PBEsol on HSE06 geometries predicts that Mg_B in BN in F-43m, #216 (charge +1, spin 1, about C3v symmetry, nucleus: B with 4 N at 1.51 to 1.58 Å, 1.51 Å from the atom with the most spin, mean of 3 alike) (remark: probably depends on the cell's size) has a ¹¹B Fermi contact term A_iso of -3.46 MHz, a ¹¹B anisotropic hyperfine constant b (A∥ = a + 2b) of 0.33 MHz, a boron-11 quadrupole coupling constant (QCC) of -0.35 MHz and a Voronoi spin population of the atom of 0.001 electrons.